{"formula": "FeCo2PdN", "sg": "P4/mmm", "xc": "WC", "net spin moment [μB/atom]": 1.21}
{"formula": "In3Co2Hf3", "sg": "P-62m, #189", "xc": "PBEsol", "compression modulus [GPa]": 135}